Computed values

| Formula | Symmetry | Functional | Bulk modulus [GPa] |
|---|---|---|---|
| Sr₂Ir₅Ga₄ | No. 69 | DFT (r2SCAN) | 128 |
| Sc₃Ru₄Sn | No. 166 | DFT (r2SCAN) | 166 |
| MgCu₄Ge₂ | No. 166 | DFT (r2SCAN) | 91 |
| kappa-phase Hf₉Mo₄Ge | - | DFT (r2SCAN) | 144 |